First-principles data

compound	space group	theory	N(E) within ~0.2 eV of E$_F$ [states/eV per atom]
Cu$_6$Ga	R$\bar{3}$m	r²SCAN+SOC	0.297